Zn2TeSe [P-4m2] / DFT (r2SCAN) / ΔEf -0.68 eV atom⁻¹
tetragonal PtVO4 [I41md] / r2SCAN+U / ΔEf -1.63 eV atom⁻¹
Mn2CoPb3 [Cmmm] / DFT (r2SCAN) / ΔEf 0.15 eV atom⁻¹
monoclinic Sc8Se3S4 [C2/m] / DFT (r2SCAN) / ΔEf -1.83 eV atom⁻¹
DyAlCO [R-3m] / r2SCAN+rVV10 / ΔEf -1.86 eV atom⁻¹
monoclinic Co5Rh [Cm] / DFT-PBEsol / ΔEf 0.04 eV atom⁻¹
orthorhombic HfVO4 [Cmmm] / DFT (r2SCAN) / ΔEf -3.12 eV atom⁻¹
tetragonal Mn3Al4 [I4/mmm] / revTPSS / ΔEf -0.20 eV atom⁻¹
SrCa2Zn4 [Immm] / DFT (LDA) / ΔEf -0.23 eV atom⁻¹
monoclinic Na2Mg3F8 [C2/m] / r2SCAN+rVV10 / ΔEf -3.57 eV atom⁻¹
orthorhombic Cd3AsCl3 [Pnma] / r2SCAN+rVV10 / ΔEf -0.96 eV atom⁻¹
CuNbO3F [P-1] / r2SCAN+U / ΔEf -2.38 eV atom⁻¹
PbSb2O6-type calcium metaantimonate / r2SCAN+rVV10 / ΔEf -2.13 eV atom⁻¹
rhombohedral Ca3LaIn4 [R-3m] / r2SCAN+rVV10 / ΔEf -0.60 eV atom⁻¹
monoclinic Sc4OsCl4 [C2/c] / DFT (r2SCAN) / ΔEf -1.70 eV atom⁻¹
wurtzite zinc(II) oxide [P63mc] / hybrid DFT (HSE06) / ΔEf -1.54 eV atom⁻¹; vs measured: formation enthalpy = -85 kcal/mol (298 K)